First-principles data

| compound | case | method | remark | result |
|---|---|---|---|---|
| SiO₂(101) surface (α-cristobalite) bearing 4.9 OH/nm² as single silanols | reaction O-HfCl3* + H2 → O-HfHCl2* + HCl (co-reactant's ligand exchange; following O-H* + HfCl4 → O-HfCl3* + HCl; the grafted Hf is bonded to one O and one OH of the surface), 1.63 nm² cell | transition-state theory on rev-vdW-DF2//r²SCAN+rVV10 | r2SCAN+rVV10 missed its lab check on barriers; the products lie above the transition state | decadic logarithm of the rate per available site in 1/s, from the gas phase over the barrier, at 1 Torr and 100 °C -17.8; decadic logarithm of the rate per available site in 1/s, from the gas phase over the barrier, at 1 Torr and 200 °C -13.4; decadic logarithm of the rate per available site in 1/s, from the gas phase over the barrier, at 1 Torr and 300 °C -10.5; decadic logarithm of the rate per available site in 1/s, from the gas phase over the barrier, at 1 Torr and 400 °C -8.4 |
| Si(100)(2×1)-H, one H atop each dimer atom | etch step (*Si)2(*SiH)SiCl + HCl(g) → (*Si)(*SiH)SiCl2 + *SiH (HCl breaking the Si-Si back bond), 1.18 nm² cell | transition-state theory on r²SCAN+rVV10 | this method missed its lab check on barriers; other bonds change too | log10 of the rate in s⁻¹ at which a free site reacts over the barrier with the gas at 1 Torr, 25 °C -19.3; log10 of the rate in s⁻¹ at which a free site reacts over the barrier with the gas at 1 Torr, 250 °C -9.8; log10 of the rate in s⁻¹ at which a free site reacts over the barrier with the gas at 1 Torr, 600 °C -4.6; log10 k (k in s⁻¹) at 25 °C, starting from the adsorbed state -12.6; log10 k (k in s⁻¹) at 250 °C, starting from the adsorbed state -2.1 |
| Cl-terminated Si(001)-(2×1) | reaction P(SiH3)3(g) + Cl* → P(SiH3)2* + SiH3Cl(g) (exchange with a surface group; the two bonds swap partners) at a surface Ge atom next to Si, 2.36 nm² cell | transition-state theory on ωB97M-V//r²SCAN+rVV10 with a CCSD(T) cluster correction | not checked against measurements | decadic logarithm of the rate per available site in 1/s, from the gas phase over the barrier, at 1 Torr and 400 °C -6.0; decadic logarithm of the rate per available site in 1/s, from the gas phase over the barrier, at 1 Torr and 600 °C -4.9; decadic logarithm of the rate per available site in 1/s, from the gas phase over the barrier, at 1 Torr and 800 °C -4.2; decadic logarithm of the rate per available site in 1/s, from the gas phase over the barrier, at 1 Torr and 1000 °C -3.7; log10 k (s⁻¹) for barrier crossing from the adsorbed state, 400 °C 2.7; log10 k (s⁻¹) for barrier crossing from the adsorbed state, 600 °C 4.2 |